formula  symmetry  method  formation enthalpy [eV atom⁻¹]  experimental value
RbSnTe2  I4/mcm  r2SCAN+rVV10  -0.67  -
ZnTaO3  P-31m  DFT (r2SCAN)  -2.40  -
SnSb4O12  Pbcn  DFT (r2SCAN)  -1.30  -
VInO4-I  -  hybrid DFT (HSE06)  -2.11  -
tetragonal BaO2  I4/mmm  r2SCAN+rVV10  -2.17  formation enthalpy = -634.3 kJ/mol (single crystal, 298 K)
SnP2Se3S3  R3  r2SCAN+rVV10  -0.30  -
RuAsTe  P2_1/c  hybrid DFT (HSE06)  -0.61  -
AlPdSc2  Fm-3m  DFT (r2SCAN)  -0.65  -
ordered Ta0.625Nb0.375  P4/mmm  DFT (r2SCAN)  0.00  -
ZnHgMg2S4  I-42m  DFT (r2SCAN)  -1.11  -
ScTe5  P2_1/c  DFT (r2SCAN)  -0.47  -
Ti8C5  R-3m  DFT (r2SCAN)  -0.85  -